Simulation summary

Compound	Space group	Case	Method	Remark	Electron effective mass [m₀]
SrCa4MgO6	C2/m	-	vdW-DF-cx	doubtful	0.59
GaAlSe3	C2/m	freestanding sheet, 1 ML	r2SCAN+D3(BJ)	doubtful	0.67
Ca2CdAsSb	Cmc21	-	TASK	-	0.22
Pt2SSe2Te	P21	sheet, 1 layer	HSE06	doubtful	0.62
In6TeS2Se3	Cm	freestanding sheet, 1 ML	r2SCAN	-	0.22
La2Si2O7	P4_32_12	-	AM05	-	2.52
Ti6InGaSe	F-43m	-	TM	doubtful: the gap is so narrow that the bands may be inverted	0.97
Pb2CdO2Cl2	C2/m	freestanding sheet, 2L	optB88-vdW	-	0.47
Rb2TeO2F4	C2/m	-	r2SCAN	-	0.82
Zn5S4Te	I-4	-	PBEsol	-	0.14
Si3GeC4	Amm2	-	GFN1-xTB (tight binding)	-	0.44
Cs2KLi3Se3O12	Imm2	-	SCAN+rVV10	-	0.62
In2AlPAs2	I-4m2	-	TPSS	-	0.06
Bi2Sb2S3Se3	Pmc2_1	freestanding sheet, 2L	HSE06+D3(BJ)	-	0.24
Ca4Bi2AsPO12	Cm	-	PBEsol	-	0.90
In3GaTe10	Cm	-	rev-vdW-DF2	-	0.20
Ag3AsS4	I-42m	-	HSE06	-	0.20
Sr3CaCd4P6	Cm	-	PBEsol	-	0.21
K2MgGeS4	C2	-	WC	-	0.37
Be2SeTe	I-42d	-	r2SCAN-L	doubtful	0.36
KLiCrO4	I-4	-	HSE06	-	3.89
CrGaSe3	P2_1/m	freestanding sheet, 2L	r2SCAN	doubtful	1.16
B4Te3SeS4	P1	-	r2SCAN	-	0.51
Mg4BiSbP2O12	Amm2	-	SOGGA11	-	1.10
Cs2HgTe2	Ibam	-	PBEsol	doubtful	0.24
RbTlCdSe2	C2/m	-	r2SCAN	-	0.58
ScSiSe3	R-3	freestanding sheet, 2L	rVV10	-	0.65
Ca3CdO2S2	Pmm2	-	r2SCAN	-	0.31
K4NaLiB2P4	Cm	-	SOGGA	-	0.88
ScGaAl8N10	Cm	-	BEEF-vdW	-	0.50
ScGaSi2O7	C2	-	TASK	-	1.85
ZnGa2SnN4	Pmm2	-	r2SCAN	doubtful: the gap is so narrow that the bands may be inverted	0.08